Computed values

r2SCAN+rVV10 predicts that AgCrP2S6 in C2/c has a bulk elastic modulus of 35 GPa. r2SCAN meta-GGA predicts that ReRu3 in P63/mmc, #194 has a bulk elastic modulus of 356 GPa. r2SCAN meta-GGA predicts that a neutral calcium monovacancy in CaPdSi in P21/c, #14 has a total magnetic moment change ΔM upon vacancy formation of 0.00 μ_B. r2SCAN meta-GGA gives Hf6Ni16Ge7 in Fm-3m, #225 a V/N of 13.1 Å³/atom. r2SCAN+rVV10 predicts that SrAc5Se8 in I-4, #82 has a net magnetization of 0.00 μ_B/atom. HSE06 hybrid DFT predicts that Pb2CdTeO6 in P21/c, #14 has a computed direct gap Eg^dir of 3.35 eV and a computed E_gap with SO coupling of 3.20 eV. r2SCAN meta-GGA predicts that the (102) facet of Nb3WMo6 in P21/m, #11 has a surface energy of 3.23 J m-2. r2SCAN+rVV10 predicts that Y2TeSe2 in Immm, #71 has an enthalpy of formation of -2.01 eV per atom. r2SCAN meta-GGA predicts that the (20-21) surface of Hf2GaC in P63/mmc has a surface energy of 2.09 J m-2. r2SCAN meta-GGA gives the (100) surface of cubic BaSnO3 in Pm-3m a surface energy of 1.21 J m-2. r2SCAN meta-GGA predicts that LiSi (lithium monosilicide) in I41/a, #88 has a ρ of 1.87 g/cm³, an energy relative to the most stable decomposition products of -1 meV atom⁻¹, an energy of cohesion of 3.33 eV per atom and a total density of states (TDOS) at EF of 0.01 per eV per atom. Experiment gives LiSi (I41/a) a density of 1.852 g/cm³. HSE06 hybrid DFT predicts that ordered Mg0.5Cd0.5O in R-3m, #166 has a computed direct gap Eg^dir of 3.42 eV and a computed E_gap with SO coupling of 2.93 eV. an optimally tuned hybrid (PBE-based, with a spin-orbit correction) predicts that Ca3SbN in Pm-3m, #221 has a computed difference between the minimum direct gap and the fundamental gap with the optimally tuned hybrid functional of 0.00 eV. HSE06 with spin-orbit coupling gives ReTe2Cl4 in I-4, #82 a computed energy band gap of 2.68 eV. r2SCAN meta-GGA gives the (100) facet of Ta2Nb5W5 in C2/m, #12 a surface energy of 3.03 J m-2. r2SCAN+rVV10 predicts that the (001) surface of Hg3ZnSe4 in I-42m has a surface energy of 0.29 J m-2.